{"formula": "CoSiC", "sg": "F-43m, #216", "xc": "TPSS", "density of states within about 0.2 eV of the Fermi level [states/eV per atom]": 0.426, "mean Fermi velocity [10⁵ m/s]": 5.211}